Computed values

Q: What does r2SCAN+rVV10 give for the etch step (*O)3Si(OH) + HCl(g) → (*O)3SiCl + H2O(g) (HCl replacing OH) on a-SiO2 surface, OH coverage 4.1 nm⁻² (at a site where one Si atom starts bonded to O at 1.60, O at 1.63, O at 1.64, O at 1.64 Å, 1.45 nm² cell) (remark: this method missed its lab check on barriers; one patch of a glass that a learned potential made; one site of one small amorphous model; the surface is metastable, as it has a lower form)?
A: The activation energy Ea, referenced to the adsorbed state is 1.11 eV, the transition state energy with respect to the separated reactants is 0.72 eV and the reverse activation barrier relative to the adsorbed products is 0.71 eV.

Q: What does r2SCAN+rVV10 give for the etch step (*Si)2Si(OH)2 + H2O(g) → (*Si)Si(OH)3 + *SiH (H2O breaking the Si-Si back bond; once the site has reacted with 1 H2O) on (111)-oriented silicon in which every top surface atom carries one H atom (1.15 nm² cell) (remark: this method missed its lab check on barriers)?
A: The forward barrier from the adsorbed state is 1.32 eV, the TS energy relative to isolated reactants is 0.83 eV and the energy barrier for the reverse reaction is 1.57 eV.